- NbW2MoB4 [Amm2]: PBEsol bulk elastic modulus 330 GPa
- ZnPb3Se2Te2 [Amm2, no. 38]: HISS computed band-gap energy 1.02 eV
- ordered In0.6Ga0.4P0.8As0.2 [Imm2, no. 44]: SevenNet-0 (machine-learned potential) (remark: without LO-TO splitting) highest optical phonon frequency at Γ 322 1/cm
- CsCd2 [Imma]: LDA (remark: without LO-TO splitting) highest optical phonon frequency at Γ 99 1/cm
- SnTa2 [P63/mmc, no. 194]: r2SCAN cell volume per atom 18.9 A^3/atom
- TaCuAg2Te4 [P-42m, no. 111], under an applied pressure of 6 GPa: r2SCANh cell volume per atom 26.2 A^3/atom
- In2SrSe4 [I422, no. 97]: r2SCAN (remark: without LO-TO splitting) highest optical phonon frequency at Γ 244 1/cm
- GaZnSrBa [R3m, no. 160]: PBEsol (remark: without LO-TO splitting) highest optical phonon frequency at Γ 175 1/cm